compound	symmetry	method	remark	net spin moment [μ_B/atom]
defect chalcopyrite mercury gallium telluride	-	r2SCAN+rVV10	-	0.0
α-zirconium sulfate	-	r2SCAN	-	0.0
parakeldyshite (ZrNa$_{2}$Si$_{2}$O$_{7}$)	-	r2SCAN	-	0.0
BiLa$_{3}$O$_{7}$	Cmcm	r2SCANh	-	0.0
As2SeS2	R-3m	optB86b-vdW	-	0.0
BaCu2GeSe4	P3121	r2SCAN+rVV10	-	0.0
LaLi$_{3}$As$_{2}$	P-3m1	r2SCAN+rVV10	-	0.0
schneiderhöhnite (Fe$_{4}$As$_{5}$O$_{13}$)	-	r2SCAN+U	the magnetic order is undecided	0.2
BiScO4	I41md	r2SCAN	-	0.0
GaPtHf	P-62c	r2SCAN	-	0.0
MnFeCo2	P4/mmm	r2SCAN	-	2.3
CoAc$_{3}$O$_{6}$	P2$_{1}$/c	r2SCAN+U	-	0.0